DFT results

Within r2SCAN meta-GGA, tetragonal TiTa in P4/nmm, tetragonal is found to have a colour CIELAB (L*) of 73, a colour CIELAB (a*) of 7, a colour CIELAB (b*) of 3 and a colour CIELAB (C*) of 7. Sc4GaC2As in P-6m2 was studied in r2SCAN meta-GGA, where its colour CIELAB (L*) equals 77, its colour CIELAB (a*) equals -1, its colour CIELAB (b*) equals 8 and its colour CIELAB (C*) equals 8. ScMnCoSi2 in I-4m2 was studied in r2SCAN meta-GGA, where its colour CIELAB (L*) equals 75, its colour CIELAB (a*) equals 1, its colour CIELAB (b*) equals 3 and its colour CIELAB (C*) equals 3. orthorhombic Y4InTe2 in Cmcm, orthorhombic was studied in r2SCAN+rVV10, where its colour CIELAB (L*) equals 70, its colour CIELAB (a*) equals -4, its colour CIELAB (b*) equals 7 and its colour CIELAB (C*) equals 8. Within r2SCAN meta-GGA, hexagonal Mg4NiPtIn2 in P-6m2, hexagonal is found to have a colour CIELAB (L*) of 81, a colour CIELAB (a*) of -1, a colour CIELAB (b*) of 3 and a colour CIELAB (C*) of 3. Within r2SCAN meta-GGA, tetragonal HfTi4Fe5 in P4/mmm, tetragonal is found to have a colour CIELAB (L*) of 81, a colour CIELAB (a*) of 1, a colour CIELAB (b*) of -1 and a colour CIELAB (C*) of 2. Within r2SCAN meta-GGA, tetragonal HfPd9Bi2 in P4/mmm, tetragonal is found to have a colour CIELAB (L*) of 82, a colour CIELAB (a*) of -1, a colour CIELAB (b*) of 3 and a colour CIELAB (C*) of 3. MoRu3 in Pmmn was studied in r2SCAN meta-GGA, where its colour CIELAB (L*) equals 84, its colour CIELAB (a*) equals 0.00, its colour CIELAB (b*) equals -2 and its colour CIELAB (C*) equals 2. Within r2SCAN meta-GGA, monoclinic ScHf3Si4 in Pm, monoclinic is found to have a colour CIELAB (L*) of 75, a colour CIELAB (a*) of 1, a colour CIELAB (b*) of 5 and a colour CIELAB (C*) of 5. Within r2SCAN meta-GGA, tetragonal Nb5Al3 in I4/mcm, tetragonal is found to have a colour CIELAB (L*) of 79, a colour CIELAB (a*) of -1, a colour CIELAB (b*) of -1 and a colour CIELAB (C*) of 2. Within r2SCAN meta-GGA, monoclinic ZrPd2Au2 in C2/m, monoclinic is found to have a colour CIELAB (L*) of 78, a colour CIELAB (a*) of -4, a colour CIELAB (b*) of 4 and a colour CIELAB (C*) of 6. tetragonal YVGe in P4/nmm, tetragonal was studied in r2SCAN meta-GGA, where its colour CIELAB (L*) equals 75, its colour CIELAB (a*) equals -2, its colour CIELAB (b*) equals 2 and its colour CIELAB (C*) equals 3. Within r2SCAN meta-GGA, orthorhombic Pd3AuGa2 in Ibam, orthorhombic is found to have a colour CIELAB (L*) of 80, a colour CIELAB (a*) of 3, a colour CIELAB (b*) of 6 and a colour CIELAB (C*) of 7. Within r2SCAN meta-GGA, cubic Ti3Ir in Fm-3m, cubic is found to have a colour CIELAB (L*) of 80, a colour CIELAB (a*) of -2, a colour CIELAB (b*) of 5 and a colour CIELAB (C*) of 6. Within r2SCAN meta-GGA, orthorhombic TiVMo14 in Cmmm, orthorhombic is found to have a colour CIELAB (L*) of 82, a colour CIELAB (a*) of 0.00, a colour CIELAB (b*) of 2 and a colour CIELAB (C*) of 2. orthorhombic Rh6Ga5Sn in Cmmm, orthorhombic was studied in r2SCAN meta-GGA, where its colour CIELAB (L*) equals 74, its colour CIELAB (a*) equals 0.00, its colour CIELAB (b*) equals 0.00 and its colour CIELAB (C*) equals 0.00. Within r2SCAN+rVV10, hexagonal Ca2CuZn2Sb3 in P63/mmc, hexagonal is found to have a colour CIELAB (L*) of 76, a colour CIELAB (a*) of -4, a colour CIELAB (b*) of 1 and a colour CIELAB (C*) of 5. cubic MgPdCuAg in F-43m, cubic was studied in r2SCAN meta-GGA, where its colour CIELAB (L*) equals 84, its colour CIELAB (a*) equals 2, its colour CIELAB (b*) equals 10 and its colour CIELAB (C*) equals 10. Y2CTe in R3m was studied in r2SCAN meta-GGA, where its colour CIELAB (L*) equals 63, its colour CIELAB (a*) equals 9, its colour CIELAB (b*) equals -1 and its colour CIELAB (C*) equals 9. Within r2SCAN meta-GGA, hexagonal DyIr3B2 in P6/mmm, hexagonal is found to have a colour CIELAB (L*) of 80, a colour CIELAB (a*) of -3, a colour CIELAB (b*) of 9 and a colour CIELAB (C*) of 10. Within r2SCAN+rVV10, monoclinic Sc6SnBi2Te3 in C2/m, monoclinic is found to have a colour CIELAB (L*) of 69, a colour CIELAB (a*) of 1, a colour CIELAB (b*) of 1 and a colour CIELAB (C*) of 1. Within r2SCAN meta-GGA, orthorhombic Ta3Ir4Ga in Pmmm, orthorhombic is found to have a colour CIELAB (L*) of 76, a colour CIELAB (a*) of 0.00, a colour CIELAB (b*) of -3 and a colour CIELAB (C*) of 3. orthorhombic ZrIn2 in Pnma, orthorhombic was studied in r2SCAN meta-GGA, where its colour CIELAB (L*) equals 76, its colour CIELAB (a*) equals 1, its colour CIELAB (b*) equals -1 and its colour CIELAB (C*) equals 2. Within r2SCAN meta-GGA, ZrRu3B in Pm-3m is found to have a colour CIELAB (L*) of 73, a colour CIELAB (a*) of 3, a colour CIELAB (b*) of -11 and a colour CIELAB (C*) of 11.